(110) face of InAs with no adsorbed species, recoil ejection of As from the surface, outermost surface As, 3-fold coordinated to In, kicked straight out along the normal, lateral cell area 1.57 nm², 0 K by DFT-r2SCAN -> average As-In bond length to the surface before the kick 2.63 Å, atoms-in-molecules (AIM) charge on the kicked As before the impulse -0.66 e, mean Bader charge on the bonded In neighbors before the kick 0.73 e